compound & system & method & remark & result \\
\hline
polar orthorhombic (Pca21) HfO$_{2}$ with La on 6.25% of the cation sites and P on 6.25% of the cation sites & mechanically free, single Hf$_{28}$La$_{2}$P$_{2}$O$_{64}$ SQS, monodomain, long axis as 1, polarization as 3, sign of P taken from the fluorite reference & r2SCAN & not checked against measurements & piezoelectric coefficient e$_{33}$ -2.07 C/m²; piezoelectric coefficient e$_{31}$ -2.09 C/m²; piezoelectric coefficient e$_{32}$ -1.90 C/m²; piezoelectric coefficient e$_{15}$ 0.21 C/m²; piezoelectric coefficient e$_{24}$ -0.08 C/m² \\
polar orthorhombic (Pca21) HfO2 with N on 1.56% of the anion sites and H on 1.56% of the anion sites & stress-free, Hf32O62NH cell, single domain, axis 1 the long one and 3 along the polarization as counted from fluorite & PBEsol & not checked against measurements & piezoelectric coefficient e$_{33}$ -1.16 C/m²; piezoelectric coefficient e$_{31}$ -1.45 C/m²; piezoelectric coefficient e$_{32}$ -1.36 C/m²; piezoelectric coefficient e$_{15}$ -0.22 C/m²; piezoelectric coefficient e$_{24}$ 0.64 C/m² \\
polar orthorhombic (Pca21) ZrO$_{2}$ with Y on 6.25% of the cation sites and W on 3.12% of the cation sites & mechanically free, single Zr$_{29}$Y$_{2}$WO$_{64}$ SQS, monodomain, long axis as 1, polarization as 3, sign of P taken from the fluorite reference & r2SCAN+rVV10 & not checked against measurements & piezoelectric coefficient e$_{33}$ -1.75 C/m²; piezoelectric coefficient e$_{31}$ -1.90 C/m²; piezoelectric coefficient e$_{32}$ -1.95 C/m²; piezoelectric coefficient e$_{15}$ -0.26 C/m²; piezoelectric coefficient e$_{24}$ 0.73 C/m² \\
wurtzite Al$_{0.67}$Sc$_{0.33}$N in which Hf replaces 8.33% of the cations and C replaces 8.33% of the anions & unstressed single-domain crystal, disorder represented by a single Al$_{28}$Sc$_{16}$Hf$_{4}$C$_{4}$N$_{44}$ quasirandom cell & PBEsol & not checked against measurements & piezoelectric coefficient e$_{33}$ 3.36 C/m²; piezoelectric coefficient e$_{31}$ -0.84 C/m²; piezoelectric coefficient e$_{15}$ -0.17 C/m²; substrate-clamped piezoelectric coefficient (e$_{31}$,f) -3.70 C/m² \\